Calculated properties

2×1 reconstruction of the clean Ge(001) surface, reaction H2O(g) → OH* + H* (dissociative adsorption) at neighbouring atoms of two dimers in one row (bare Ge and bare Ge), 2.56 nm² supercell
functional: RPBE//r2SCAN+rVV10
remark: r2SCAN+rVV10 missed its lab check on barriers
activation barrier from the adsorbed state: 0.86 eV
transition-state energy relative to the separated reactants: 0.67 eV
reverse reaction barrier: 1.10 eV

m-HfO2(001) surface hydroxylated with 7.6 bridge-bonded OH per nm², reaction O-H* + O-Hf(NMe2)3* → (O)2Hf(NMe2)2* + HNMe2 (later ligand exchange; following O-H* + Hf(NMe2)4 → O-Hf(NMe2)3* + HNMe2; the grafted Hf is bonded to two O and one OH of the surface), 1.06 nm² supercell
functional: RPBE//r2SCAN+rVV10
remark: r2SCAN+rVV10 missed its lab check on barriers
ΔE‡: 0.44 eV
backward barrier from the adsorbed products: 1.18 eV
overall barrier height, largest energy difference between any state and a later, higher one, counting desorption: 0.44 eV

Si(100)-2×1 slab with one NH2 on every dimer atom on one side of the row and one H on every dimer atom on the other, reaction N-H* + Si2Cl6 → N-Si(SiCl3)Cl2* + HCl (first ligand exchange; SiCl3 = trichlorosilyl), cell area 1.18 nm²
functional: HSE06-D3(BJ)//r2SCAN+rVV10 with a ωB97M-V cluster correction
remark: r2SCAN+rVV10 missed its lab check on barriers
Ea (from the adsorbed state): 0.35 eV
transition-state energy relative to the separated reactants: -0.49 eV
backward activation energy from the adsorbed product complex: 0.77 eV
largest energy rise from any state to any later state along the reaction coordinate, including product desorption: 0.84 eV

α-cristobalite SiO2(101) with 4.9 NH2 per nm², reaction N-H* + Sn(NMe2)4 → N-Sn(NMe2)3* + HNMe2 (first ligand exchange), 1.63 nm² cell
functional: ωB97M-V//r2SCAN+rVV10
remark: r2SCAN+rVV10 missed its lab check on barriers; the surface is metastable, as it has a lower form
activation barrier from the adsorbed state: 0.77 eV
transition-state energy relative to the separated reactants: -0.13 eV
backward barrier from the adsorbed products: 0.68 eV
overall barrier height, largest energy difference between any state and a later, higher one, counting desorption: 0.77 eV

otherwise H-covered Si(001)-2×1 with rebonded SB steps, reaction Ge2H6(g) → GeH3* + GeH3* (dissociative adsorption; GeH3 goes to the Ge atom and GeH3 to the Si atom) at two neighbouring rebonded atoms at a step's foot (bare Si and bare Ge), 4.73 nm² cell
functional: HSE06-D3(BJ)//r2SCAN+rVV10
remark: r2SCAN+rVV10 missed its lab check on barriers
activation barrier from the adsorbed state: 0.56 eV
transition-state energy relative to the separated reactants: -0.25 eV

amorphous Si3N4 with 4.3 NH2 and 4.3 NH per nm², carrying the product of N-H* + Mo(NtBu)2(NMe2)2 → N-Mo(NtBu)2(NMe2)* + HNMe2, reaction Mo(NtBu)2(NMe2)* + H2 → MoH(NtBu)(NHtBu)(NMe2)*, surface cell area 2.33 nm²
functional: optB88-vdW//r2SCAN+rVV10
remark: not checked against measurements; its edge-sharing tetrahedra may be unusually reactive; one patch of a glass that a learned potential made; the slab has a lower form
Ea from the adsorbed state: 1.37 eV
transition-state energy relative to the separated reactants: 1.25 eV
adsorbed-product state energy with respect to the isolated reactants: 0.35 eV

NH2/H-terminated AlN(10-10) (one NH2 per surface Al, one H per surface N), reaction N-AlMe(OiPr)* + NH2 → N-Al(OiPr)(CH2)* + NH3 (hydrogen abstraction by a radical; following N-H* + AlMe2(OiPr) → N-AlMe(OiPr)* + CH4; the grafted Al is bonded to one N and one NH2 of the surface), cell area 0.93 nm²
functional: HSE06-D3(BJ)//r2SCAN+rVV10
remark: not checked against measurements
Ea (from the adsorbed state): 0.22 eV
transition-state energy relative to the separated reactants: 0.03 eV
backward activation energy from the adsorbed product complex: 0.73 eV
largest energy rise from any state to any later state along the reaction coordinate, including product desorption: 0.24 eV

amorphous SiO2 with one OH group per six Si atoms (Si36O75H6 model), reaction Si-OH + H2O → Si-OH + H2O of one molecule with one Si-OH bond, local environment of one typical 1.6 Å bond: 4 O around the attacked Si, 1 H and 1 Si on the leaving O, whose remaining bond makes 126° with that bond
functional: rev-vdW-DF2 on r2SCAN+rVV10 geometries
remark: barely checked against measurements; the glass is a bond-switching model; other bonds change too; probably about 0.2 eV too low, to judge by coupled cluster on molecules; includes the molecule's move from another atom, where it may react more easily
reaction barrier measured from the molecule's most stable state beside the bond: 0.90 eV

W(110) (clean surface), reaction C2H5S* → C2H5* + S* at a full inhibitor layer of diethyl sulfide (bound by Et2S → C2H5S* + C2H5*; 2.7 per nm²), surface cell area 1.48 nm²
functional: rev-vdW-DF2//r2SCAN+rVV10
remark: r2SCAN+rVV10 missed its lab check on layers' densities and losses
energy barrier to reaction: 0.25 eV

0.25 ML O(hcp)/Ru(0001) in the (2×2) phase, reaction Pt(MeCp)Me3 → Pt(MeCp)Me2* + Me* (dissociative adsorption), 1.01 nm² supercell
functional: rev-vdW-DF2//r2SCAN+rVV10
remark: r2SCAN+rVV10 missed its lab check on barriers; a higher saddle may lie on the way
activation barrier from the adsorbed state: 0.61 eV
transition-state energy relative to the separated reactants: -0.40 eV
reverse reaction barrier: 0.47 eV
Ea,overall (largest energy increase from any state to a later one): 0.61 eV

NiAl(110) bearing 1.1 Br per nm² on the terrace, etch step *AlBr + *Br → AlBr2(g) (the Al is an adatom, and takes Br from the terrace), 0.92 nm² supercell
functional: rev-vdW-DF2//r2SCAN+rVV10
remark: not checked against measurements; a higher saddle may lie on the way
kinetic barrier: 0.10 eV
backward barrier from the adsorbed product state: 0.32 eV

otherwise H-covered Si(001)-2×1, with one C atom just under the site, reaction Cl* + H* → HCl(g) (recombinative desorption) at neighbouring atoms of two dimers in one row (Si-Cl and Si-H), 2.36 nm² cell
functional: HSE06-D3(BJ)//r2SCAN+rVV10 with a ωB97M-V cluster correction
remark: r2SCAN+rVV10 missed its lab check on barriers; the saddle may be that of another motion
ΔE‡: 3.33 eV

Cu(111) (clean surface), reaction HfCpCl3 → Hf(C5H5)Cl2* + Cl* (HfCpCl3 = trichloro(cyclopentadienyl)hafnium), surface cell area 0.88 nm²
functional: optB88-vdW//r2SCAN+rVV10
remark: r2SCAN+rVV10 missed its lab check on barriers
Ea from the adsorbed state: 0.09 eV
transition-state energy relative to the separated reactants: -0.64 eV

bare TiN(100) surface, reaction SiMe2(nBu)(NMe2) → C8H20NSi* + H* (by C-H scission, with the H going to the surface's N; SiMe2(nBu)(NMe2) = butyl(dimethylamino)dimethylsilane), surface cell area 1.16 nm²
functional: RPBE//r2SCAN+rVV10
remark: r2SCAN+rVV10 missed its lab check on barriers; crowded by its periodic images
Ea from the adsorbed state: 1.35 eV
transition-state energy relative to the separated reactants: 2.28 eV

hydroxyl-terminated α-Al2O3(0001), 15.3 bridging OH per nm², reaction O-H* + O-ZrCl3* → (O)2ZrCl2* + HCl (later ligand exchange; following O-H* + ZrCl4 → O-ZrCl3* + HCl; the grafted Zr is bonded to one O and two OH of the surface), 1.37 nm² supercell
functional: r2SCAN+rVV10
remark: this method missed its lab check on barriers; other bonds change too
ΔE‡: 1.62 eV
reverse activation energy from an intermediate: 0.65 eV
overall barrier height, largest energy difference between any state and a later, higher one, counting desorption: 2.04 eV

non-crystalline TiO2 with 4.1 surface OH groups per square nanometer, reaction C3H9Si* + H2 → C3H10Si + H* at a full inhibitor layer of (dimethylamino)trimethylsilane (bound by SiMe3(NMe2) + H* → SiC3H9* + C2H7N; 3.4 per nm²), surface cell area 1.46 nm²
functional: r2SCAN+rVV10
remark: this method missed its lab check on layers' densities and losses; one patch of a glass that a learned potential made
Ea from the adsorbed state: 2.19 eV
transition-state energy relative to the separated reactants: 2.10 eV
adsorbed-product state energy with respect to the isolated reactants: 0.76 eV
overall reaction energy, separated reactants to separated products: 1.06 eV
energy required to desorb the gaseous product: 0.30 eV